MoTe2, 2D form, untwisted bilayer, Te facing a hollow of the other layer; rev-vdW-DF2 (remark: doubtful); E_vac − E_CBM: 4.02 eV
Bi2Se3, sheet, two layers, parallel, Se over Bi; PBE+D3(BJ); E_vac − E_CBM: 5.01 eV
ordered In0.5Ga0.5Te, 2D form, bilayer, 0° twist, Te atop Te; PBE+D3(BJ) (remark: doubtful); E_vac − E_CBM: 3.95 eV
InTe, 2D form, untwisted bilayer, Te facing a hollow of the other layer; DFT (r2SCAN) (remark: doubtful); E_vac − E_CBM: 3.92 eV
InS, sheet, two layers, turned 180°, S over S; PBE+D3(BJ); E_vac − E_CBM: 4.64 eV
AsSbSe2Te, sheet, two layers, turned 180°, Se over As; DFT (r2SCAN) (remark: doubtful: the k-points may have missed a band edge, or a crossing of bands); E_vac − E_CBM: 4.75 eV
InGaSSe, sheet; HSE06+D3(BJ) (remark: doubtful); E_vac − E_CBM: 4.05 eV
GeBi2Te4, 2D form, bilayer, 0° twist, Te atop Te; DFT (PBE); E_vac − E_CBM: 3.90 eV
HfSe2, sheet, two layers, parallel, Se over Se; revTPSS; E_vac − E_CBM: 5.12 eV
ordered In0.5Ga0.5Se, 2D form, bilayer, 180° twist, Se above a hollow site; PBE+D3(BJ)+SOC (remark: doubtful); E_vac − E_CBM: 4.37 eV
NiClBr, 2D form, 180°-twisted bilayer, Cl-on-Cl stacking; MS2 (remark: doubtful); E_vac − E_CBM: 4.34 eV
ZrSSe, sheet, two layers, turned 180°, Se over S; DFT (LDA) (remark: doubtful); E_vac − E_CBM: 5.46 eV
MoSe2, 2D form, bilayer, 180° twist, Se above a hollow site; DFT (LDA); E_vac − E_CBM: 4.16 eV
Bi2SSe2, 2D form, two monolayers in the same orientation, selenium above sulfur; r2SCAN+rVV10; E_vac − E_CBM: 5.07 eV
Sb2Se2Te, 2D form, two monolayers in the same orientation, selenium above tellurium; r2SCAN+D3(BJ); E_vac − E_CBM: 4.62 eV
InSe, sheet, two layers, turned 180°, Se over In; PBE+D3(BJ); E_vac − E_CBM: 4.60 eV
LaLuGeI2, sheet, two layers, parallel, I over Lu; PBE+D3(BJ) (remark: doubtful); E_vac − E_CBM: 4.28 eV
SnS2, 2D form, 2L, θ = 0°, S aligned over a deeper S atom; MS2; E_vac − E_CBM: 5.09 eV
Ga2TeSe, sheet, two layers, turned 180°, Se over Ga; HSE06@PBE (remark: doubtful); E_vac − E_CBM: 3.58 eV
GeSb2S4, 2D form; rev-vdW-DF2 (remark: doubtful); E_vac − E_CBM: 5.15 eV
WS2, 2D form, two monolayers in the same orientation, sulfur above tungsten; rev-vdW-DF2 (remark: doubtful); E_vac − E_CBM: 4.13 eV
WO2, 2D form, 180°-twisted bilayer, O-on-O stacking; DFT (PBE); E_vac − E_CBM: 5.09 eV
SnBiSbS4, 2D form, 2L, θ = 180°, S aligned over a deeper S atom; PBE0@PBE (remark: doubtful); E_vac − E_CBM: 4.79 eV
SiSSe, sheet, two layers, turned 180°, Se over Si; LDA+SOC (remark: doubtful); E_vac − E_CBM: 5.82 eV
Bi2SeTe2, 2D form, bilayer, one layer rotated by 180°, Te directly above Se; r2SCAN+D3(BJ) (remark: doubtful); E_vac − E_CBM: 5.22 eV
Sb2SeTe2, 2D form, bilayer, one layer rotated by 180°, Te directly above Sb; PBE+D3(BJ) (remark: doubtful); E_vac − E_CBM: 4.89 eV
WSSe, 2D form, untwisted bilayer, S facing a hollow of the other layer; DFT (LDA) (remark: doubtful); E_vac − E_CBM: 3.60 eV
SnSSe, sheet, two layers, turned 180°, S over S; PBE+D3(BJ) (remark: doubtful); E_vac − E_CBM: 5.08 eV
GaS, sheet, two layers, turned 180°, S over a hollow; optB88-vdW; E_vac − E_CBM: 4.12 eV
BiSbSeTe2, 2D form, bilayer, one layer rotated by 180°, Te directly above Se; PBE+D3(BJ) (remark: doubtful); E_vac − E_CBM: 4.34 eV
ZrS2, 2D form, 2L, θ = 0°, S aligned over a deeper S atom; PBE+rVV10L; E_vac − E_CBM: 5.39 eV
CdCl2, 2D form, bilayer, one layer rotated by 180°, Cl directly above Cd; rev-vdW-DF2; E_vac − E_CBM: 4.54 eV